Computed values

Calculations on SiH2Cl2 adsorbed on Si-terminated NbSi2(10-12) precovered with 6.5 Br per nm² (1.53 nm² cell) with r2SCAN+rVV10//rev-vdW-DF2 (remark: the same calculation in rev-vdW-DF2 missed its lab check on clean surfaces; the surface itself rearranges; an adsorbed state may be short-lived; it binds differently on the clean surface) yield a change in adsorption energy from the clean surface (positive if weaker) of 0.57 eV.
With rev-vdW-DF2, we obtain for MoO₂I₂ on C₂H₅-precovered Mo(110) (3.6 C₂H₅/nm²) (1.12 nm² cell) (remark: this method missed its lab check on clean surfaces; it may split as it lands) a change in adsorption energy from the clean surface (positive if weaker) of 1.17 eV.
Calculations on CH₂CH₂I adsorbed on the (111) face of iridium with an existing adlayer of 3.1 acac/nm² (1.61 nm² cell, acac: acetylacetonate) with r2SCAN+rVV10//rev-vdW-DF2 (remark: the same calculation in rev-vdW-DF2 missed its lab check on clean surfaces; the layer rearranges into a higher form than its reference, and a lower one may exist; an adsorbed state may be short-lived; the layer has a lower arrangement that the search missed; the search may have missed a lower arrangement of the layer; the clean surface's cell may differ in width) yield a change in adsorption energy from the clean surface (positive if weaker) of 0.77 eV.
Calculations on atomic I adsorbed on Ru(0001) precovered with 1.3 cod per nm² (1.59 nm² cell, cod: 1,5-cyclooctadiene) with optB88-vdW//rev-vdW-DF2 (remark: the same calculation in rev-vdW-DF2 missed its lab check on clean surfaces; the clean surface's cell may differ in width) yield a change in adsorption energy from the clean surface (positive if weaker) of 0.02 eV.
Calculations on WO2Cl2 adsorbed on Si-terminated tetragonal WSi2(112) precovered with 8.0 Cl per nm² (1.24 nm² cell) with optB88-vdW//rev-vdW-DF2 (remark: the same calculation in rev-vdW-DF2 missed its lab check on clean surfaces; the surface itself rearranges; the layer rearranges into a higher form than its reference, and a lower one may exist; an adsorbed state may be short-lived; it may split as it lands; the layer has a lower arrangement that the search missed; may include a further rebuilding of the surface) yield a change in adsorption energy from the clean surface (positive if weaker) of 2.38 eV.
With r2SCAN+rVV10//rev-vdW-DF2, we obtain for H atom adsorbed on the mixed Al/Ni-terminated NiAl(110) surface with 8.5 H/nm² preadsorbed (1.64 nm² cell) (remark: the same calculation in rev-vdW-DF2 missed its lab check on clean surfaces; the clean surface's cell may differ in width) a change in adsorption energy from the clean surface (positive if weaker) of 0.38 eV.
With rev-vdW-DF2, we obtain for AlH(CH₃)₂ on Al-terminated Al₃Ta(110) with 7.2 Br atoms per nm² preadsorbed (1.4 nm² cell) (remark: this method missed its lab check on clean surfaces; the surface itself rearranges; the layer rearranges into a lower form than its reference; may include a further rebuilding of the surface; it binds differently on the clean surface) a change in adsorption energy from the clean surface (positive if weaker) of 0.61 eV.
With rev-vdW-DF2, we obtain for Si₃H₈ on Si-terminated Mo₃Si(110) with 14.8 F atoms per nm² preadsorbed (1.35 nm² cell) (remark: this method missed its lab check on clean surfaces; the surface itself rearranges; the layer rearranges into a lower form than its reference; it may split as it lands; may include a further rebuilding of the surface; it binds differently on the clean surface) a change in adsorption energy from the clean surface (positive if weaker) of 1.77 eV.
Calculations on SiH₃SiH₂ adsorbed on Co/Si-terminated CoSi(100) precovered with 0.6 iPr-dad per nm² (1.56 nm² cell, iPr-dad: 1,4-diisopropyl-1,4-diazabutadiene) with r2SCAN+rVV10//rev-vdW-DF2 (remark: the same calculation in rev-vdW-DF2 missed its lab check on clean surfaces; the slab's lower magnetic state isn't used; the clean surface's cell may differ in width) yield a change in adsorption energy from the clean surface (positive if weaker) of -0.18 eV.
With r2SCAN+rVV10//rev-vdW-DF2, we obtain for RuCl₂(CO)₃(ads) on RuAl(100) (Al-term., 5.6 CH₃/nm² preadsorbed) (1.07 nm² cell) (remark: the same calculation in rev-vdW-DF2 missed its lab check on clean surfaces; the layer rearranges into a higher form than its reference, and a lower one may exist; an adsorbed state may be short-lived; it may split as it lands; it binds differently on the clean surface) a change in adsorption energy from the clean surface (positive if weaker) of 1.60 eV.
With optB88-vdW//rev-vdW-DF2, we obtain for adsorbed SiH₃SiH₂ on the mixed Ru/Si-terminated (110) surface of CsCl-type RuSi with a precoverage of 12.3 O atoms per nm² (0.97 nm² cell) (remark: the same calculation in rev-vdW-DF2 missed its lab check on clean surfaces; the surface itself rearranges; the layer rearranges into a lower form than its reference; a bond is so stretched that an adsorbate may be little more than its pieces; an adsorbed state may be short-lived; the search may have missed a lower arrangement of the layer; may include a further rebuilding of the surface; the clean surface was searched harder than the layer) a change in adsorption energy from the clean surface (positive if weaker) of 1.96 eV.
Calculations on Al(CH₃)₂ adsorbed on the Br-precovered (8.6 nm⁻²), Al/Sc-terminated Al₃Sc(111) surface (1.16 nm² cell) with optB88-vdW//rev-vdW-DF2 (remark: the same calculation in rev-vdW-DF2 missed its lab check on clean surfaces; the layer rearranges into a higher form than its reference, and a lower one may exist; an adsorbed state may be short-lived; it binds differently on the clean surface) yield a change in adsorption energy from the clean surface (positive if weaker) of 0.18 eV.
Calculations on SiH2I adsorbed on Si-terminated tetragonal MoSi2(112) precovered with 3.6 (Cp) per nm² (1.65 nm² cell) with optB88-vdW//rev-vdW-DF2 (remark: the same calculation in rev-vdW-DF2 missed its lab check on clean surfaces; the layer rearranges into a higher form than its reference, and a lower one may exist; the search may have missed a lower arrangement of the layer; the clean surface's cell may differ in width) yield a change in adsorption energy from the clean surface (positive if weaker) of 0.94 eV.
Calculations on H₂O(ads) on Rh(211) with an initial EtCp coverage of 1.7 per nm² (1.78 nm² cell) with RPBE//rev-vdW-DF2 (remark: the same calculation in rev-vdW-DF2 missed its lab check on clean surfaces; the clean surface's cell may differ in width) yield a change in adsorption energy from the clean surface (positive if weaker) of 0.09 eV.
With RPBE//rev-vdW-DF2, we obtain for CoCp(CO)2 adsorbed on Si-terminated CoSi2(111) precovered with 6.1 I per nm² (1.49 nm² cell) (remark: the same calculation in rev-vdW-DF2 missed its lab check on clean surfaces; the search may have missed a lower arrangement of the layer; it binds differently on the clean surface) a change in adsorption energy from the clean surface (positive if weaker) of 0.12 eV.
Calculations on SiH2Cl2 adsorbed on Ni-terminated δ-Ni2Si(100) (axes b < a < c) precovered with 5.7 CO per nm² (1.05 nm² cell) with rev-vdW-DF2 (remark: this method missed its lab check on clean surfaces; the layer rearranges into a higher form than its reference, and a lower one may exist; an adsorbed state may be short-lived; it may split as it lands) yield a change in adsorption energy from the clean surface (positive if weaker) of 0.56 eV.
With RPBE//rev-vdW-DF2, we obtain for SiH₃Cl adsorbed on Ni/Si-terminated NiSi(111) precovered with 1.9 (EtCp) per nm² (1.54 nm² cell) (remark: the same calculation in rev-vdW-DF2 missed its lab check on clean surfaces; an adsorbed state may be short-lived; the clean surface's cell may differ in width; it binds differently on the clean surface) a change in adsorption energy from the clean surface (positive if weaker) of 0.13 eV.
Calculations on AlH(CH3) adsorbed on Al-terminated θ-CuAl2(001) precovered with 1.1 iPr-amd per nm² (1.83 nm² cell, iPr-amd: N,N'-diisopropylacetamidinate) with r2SCAN+rVV10//rev-vdW-DF2 (remark: the same calculation in rev-vdW-DF2 missed its lab check on clean surfaces; the clean surface's cell may differ in width) yield a change in adsorption energy from the clean surface (positive if weaker) of -0.01 eV.
Calculations on SiHCl₃ adsorbed on silicon-terminated RhSi(011) with the MnP structure (lattice axes b < a < c) and a precoverage of 12.6 Si per nm² (1.58 nm² cell) with optB88-vdW//rev-vdW-DF2 (remark: the same calculation in rev-vdW-DF2 missed its lab check on clean surfaces; the search may have missed a lower arrangement of the layer; it binds differently on the clean surface) yield a change in adsorption energy from the clean surface (positive if weaker) of 0.04 eV.